Formula, System, Theory, Remark, Result
dissociation of SiClOC(CH3)(CHC(CH3)(O))* into acac* and SiCl* on Si-terminated NiSi2(111), acac: acetylacetonate, harmonic transition-state theory on r²SCAN+rVV10//rev-vdW-DF2, the same calculation in rev-vdW-DF2 missed its lab check on barriers, "log10 of the forward rate constant in s⁻¹ (200 °C) 0.0; log10 of the forward rate constant in s⁻¹ (300 °C) 2.5; log10 of the forward rate constant in s⁻¹ (400 °C) 4.3; log10 of the backward rate constant in s⁻¹ (300 °C, per site at unit coverages) 8.1"
the reaction CCHO* + O* → CCO* + OH* on Mo(321), -, harmonic transition-state theory on rev-vdW-DF2, this method missed its lab check on barriers, "log10 of the forward rate constant in s⁻¹ (200 °C, per site at unit coverages) -2.7; log10 of the forward rate constant in s⁻¹ (300 °C, per site at unit coverages) 0.1; log10 of the forward rate constant in s⁻¹ (400 °C, per site at unit coverages) 2.0; log10 of the backward rate constant in s⁻¹ (300 °C, per site at unit coverages) 5.5"
elementary step cyclo[CCHCHCH(O)CHCH]* → cyclo[CCCHCH(O)CHCH]* + H* on the Ru(10-15) surface, -, harmonic transition-state theory on r²SCAN+rVV10//rev-vdW-DF2, the same calculation in rev-vdW-DF2 missed its lab check on barriers, "log10 of the forward rate constant in s⁻¹ (200 °C) 6.9; log10 of the forward rate constant in s⁻¹ (300 °C) 8.1; log10 of the forward rate constant in s⁻¹ (400 °C) 8.9; log10 of the backward rate constant in s⁻¹ (300 °C, per site at unit coverages) 5.5"
O2(a) → 2 O(a) over Rh(211), -, harmonic transition-state theory on rev-vdW-DF2, this method missed its lab check on barriers; it probably has a faster way to split, "log10 of the forward rate constant in s⁻¹ (200 °C) 10.8; log10 of the forward rate constant in s⁻¹ (300 °C) 11.2; log10 of the forward rate constant in s⁻¹ (400 °C) 11.5; log10 of the backward rate constant in s⁻¹ (300 °C, per site at unit coverages) -10.3; log10 of the reaction probability per collision from the gas (300 °C) 0.0"
reaction Mo(Cp)* → Mo* + (Cp)* on Si-terminated tetragonal MoSi2(112), -, harmonic transition-state theory on r²SCAN+rVV10//rev-vdW-DF2, the same calculation in rev-vdW-DF2 missed its lab check on barriers; a much lower path may exist, log10 of the forward rate constant in s⁻¹ (200 °C) -20.1; log10 of the forward rate constant in s⁻¹ (300 °C) -14.2; log10 of the forward rate constant in s⁻¹ (400 °C) -10.1
TiH(NH2)F(a) → Ti(NH2)F(a) + H(a) on TiN(100)-N/Ti, -, harmonic transition-state theory on r²SCAN+rVV10//rev-vdW-DF2, the same calculation in rev-vdW-DF2 missed its lab check on barriers, "log10 of the forward rate constant in s⁻¹ (200 °C) 1.4; log10 of the forward rate constant in s⁻¹ (300 °C) 3.4; log10 of the forward rate constant in s⁻¹ (400 °C) 4.9; log10 of the backward rate constant in s⁻¹ (300 °C, per site at unit coverages) 9.4"
reaction Mo(N(CH3)2)N* + H* → MoN* + HN(CH3)2* on Mo/N-terminated β-Mo2N(001), -, harmonic transition-state theory on r²SCAN+rVV10//rev-vdW-DF2, "the same calculation in rev-vdW-DF2 missed its lab check on barriers; the saddle is only one stage's, and another may be higher; DFT didn't follow the whole path", "log10 of the forward rate constant in s⁻¹ (200 °C, per site at unit coverages) -6.6; log10 of the forward rate constant in s⁻¹ (300 °C, per site at unit coverages) -3.3; log10 of the forward rate constant in s⁻¹ (400 °C, per site at unit coverages) -0.9; log10 of the backward rate constant in s⁻¹ (300 °C, per site at unit coverages) 6.5"
BBB(ads) → B2(ads) + B(ads) on the Ir(211) surface, -, harmonic transition-state theory on optB88-vdW//rev-vdW-DF2, "the same calculation in rev-vdW-DF2 missed its lab check on barriers; the saddle has no imaginary mode on a rigid slab; the surface itself rearranges; the barrier may be too low, as DFT didn't follow the whole path", "log10 of the forward rate constant in s⁻¹ (200 °C) 11.8; log10 of the forward rate constant in s⁻¹ (300 °C) 11.9; log10 of the forward rate constant in s⁻¹ (400 °C) 12.0; log10 of the backward rate constant in s⁻¹ (300 °C, per site at unit coverages) 4.3"
the reaction Co(CH2CHCH2)(CO)* → Co(CO)* + CH2CHCH2* on Co/Si-terminated CoSi(100), -, harmonic transition-state theory on r²SCAN+rVV10//rev-vdW-DF2, "the same calculation in rev-vdW-DF2 missed its lab check on barriers; the saddle has no imaginary mode on a rigid slab; the energy of spin polarization is rev-vdW-DF2's; may be too high, as its change with spin is borrowed; the slab's lower magnetic state isn't used", log10 of the forward rate constant in s⁻¹ (200 °C) 0.6; log10 of the forward rate constant in s⁻¹ (300 °C) 2.9; log10 of the forward rate constant in s⁻¹ (400 °C) 4.5
reaction SiFI* → SiI* + F* on Si-terminated ZrSi2(021) (axes c < a < b), -, harmonic transition-state theory on r²SCAN+rVV10//rev-vdW-DF2, the same calculation in rev-vdW-DF2 missed its lab check on barriers, "log10 of the forward rate constant in s⁻¹ (200 °C) 4.9; log10 of the forward rate constant in s⁻¹ (300 °C) 6.3; log10 of the forward rate constant in s⁻¹ (400 °C) 7.2; log10 of the backward rate constant in s⁻¹ (300 °C, per site at unit coverages) 2.9"
reaction SiH2OCH(CH2N(CH3)2)(CH3)* → SiHOCH(CH2N(CH3)2)(CH3)* + H* on Ni/Si-terminated NiSi(010) (axes b < a < c), -, harmonic transition-state theory on optB88-vdW//rev-vdW-DF2, the same calculation in rev-vdW-DF2 missed its lab check on barriers; further bonds break past the saddle, "log10 of the forward rate constant in s⁻¹ (200 °C) 10.7; log10 of the forward rate constant in s⁻¹ (300 °C) 11.2; log10 of the forward rate constant in s⁻¹ (400 °C) 11.6; log10 of the backward rate constant in s⁻¹ (300 °C, per site at unit coverages) 6.4"
reaction Al(Me-amd)(CH3)* → Al(CH3)* + Me-amd* on Ni(111), "Me-amd: N,N'-dimethylacetamidinate", harmonic transition-state theory on r²SCAN+rVV10//rev-vdW-DF2, the same calculation in rev-vdW-DF2 missed its lab check on barriers, "log10 of the forward rate constant in s⁻¹ (200 °C) 9.8; log10 of the forward rate constant in s⁻¹ (300 °C) 10.4; log10 of the forward rate constant in s⁻¹ (400 °C) 10.9; log10 of the backward rate constant in s⁻¹ (300 °C, per site at unit coverages) 9.8"